Calculated properties

r²SCAN+rVV10 predicts that the (1 1 0) surface plane of orthorhombic Mg4Te3S (space group #31) (top layer MgS, then MgTe, from the bulk band edges) has a valence band maximum below the vacuum level of 6.00 eV.
HSE06 hybrid DFT predicts that the (001) surface of CoV2Se4 (space group C2/m) (ending in Se over half a plane of Co and V, from the bulk band edges) has a valence band maximum below the vacuum level of 5.77 eV.